[DFT (r2SCAN)] low-density amorphous InGaZnO₄ (4.75 g/cm³), O atom (bonded to 2 In and 2 Zn; 2.59 Å from the defect) at an O vacancy (charge 0; the missing O was bonded to 1 In and 3 Zn; nearest metals Zn at 1.6 Å, In at 1.6 Å, Zn at 2.3 Å, Zn at 3.0 Å and Zn at 3.1 Å) (remark: such values missed their lab check; a learned potential made the glass; includes a lasting rearrangement of the glass): C_Q(¹⁷O) = 1.26 MHz, electric-field-gradient (EFG) asymmetry η = 0.54